Computed values

[GGA-PBEsol] RhCd2 (P4/mmm), +0.8% equibiaxial strain in (001): volume per atom = 20.6 Å^3/atom